First-principles data

## strontium molybdenum selenide Sr$_3$MoSe$_6$ (P2$_1$/c)
PET-MAD-S 1.6 (machine-learned potential) results
lowest optical phonon at the zone centre (negative if imaginary): -121.8 cm⁻¹